DFT results

intermetallic NbMoRhAl (space group No. 99)
functional: LAK
remark: doubtful: it includes the strain energy of another functional's geometry
energy of formation: -0.39 eV/atom

Y4CSeS2 (space group P2/m)
functional: PET-MAD-S 1.6 (machine-learned potential)
remark: without LO-TO splitting
top optical phonon: 413 cm-1

GaAlSeS (space group No. 156)
functional: DD-r²SCANH
calculated band gap: 2.44 eV

CsLiAgCl2I (space group P21)
functional: DFT-LDA
remark: doubtful: it includes the strain energy of another functional's geometry
energy of formation: -1.44 eV/atom

yttrium copper silicide (YCu2Si) (space group No. 194)
functional: r²SCAN
volume: 16.5 Å³/atom

SiSn (space group No. 156)
functional: DFT-LDA
energy of formation: 0.16 eV/atom

SrZnSn (space group P63/mmc)
functional: optB88-vdW
energy of formation: -0.60 eV/atom

Cu2AuSbSe4 (space group I-42m)
functional: r²SCAN
energy of formation: -0.14 eV/atom

Nb6MoSn (space group Pm-3)
functional: GGA-PBEsol
shear modulus (Hill average): 73.49 GPa
Young's modulus (Hill average): 195.5 GPa
elastic constant C11: 326.8 GPa
elastic constant C12: 124.4 GPa
elastic constant C44: 59.20 GPa
Poisson's ratio (Hill average): 0.330

cesium gold oxide (CsAuO2) (space group No. 12)
functional: HSE
calculated smallest direct gap: 2.979 eV
median energy of the optical transitions: 8.316 eV

ZrNbGaC (space group P63mc)
functional: HSE
density of states within about 0.2 eV of the Fermi level: 0.237 states/eV per atom

intermetallic HfZrCr2Mo2 (space group No. 44)
functional: PET-OMat-S (machine-learned potential)
bulk modulus: 177 GPa

beryllium cadmium oxide (BeCd3O4) (space group No. 121)
functional: r²SCAN+D3(BJ)
hole mass (harmonic mean over directions): 1.514 m_e

β-GaSe (space group No. 194), +1.5% uniaxial strain along [1-100], other dimensions held
functional: r²SCAN+D3(BJ)
lowest optical phonon at the zone centre (negative if imaginary): 16.91 cm⁻¹

Al2SeSBr2 (space group P-1)
functional: HSE12+SOC
calculated band gap: 4.57 eV

calcium hafnium sulfide (Ca6HfS8) (space group No. 225)
functional: r²SCAN
energy of formation: -2.36 eV/atom

GaAlPSb (space group P3m1)
functional: DFT-LDA
remark: doubtful: it includes the strain energy of another functional's geometry
energy of formation: -0.26 eV/atom

intermetallic TaNb2Cr2Mo (space group No. 65)
functional: PBEsol+SOC
density of states within about 0.2 eV of the Fermi level: 0.802 states/eV per atom

Pt4SiGe3 (space group No. 8)
functional: GGA-PBEsol
volume: 16.8 Å³/atom

KIF2 (space group P63/mmc), -1.5% biaxial strain in the (10-10) plane
functional: HSE
calculated band gap: 3.05 eV

strontium zinc silicide (SrZn3Si) (space group No. 107)
functional: HISS
calculated band gap: 0.00 eV

SnSi4Ge2C (space group No. 8), -4.5% biaxial strain in the (001) plane, other dimensions held
functional: mBJ
calculated band gap: 0.00 eV

Mn2FeIn (space group F-43m), on the lattice of Mn2FeAl
functional: DFT-LDA
density of states within about 0.2 eV of the Fermi level: 1.676 states/eV per atom
mean Fermi velocity: 1.145 10⁵ m/s
spin polarisation near the Fermi level: 3.05 %
largest spin moment on one atom: 2.443 μB

AuAs3O8 (space group C2/m)
functional: GGA-PBEsol
remark: without LO-TO splitting
top optical phonon: 895 cm-1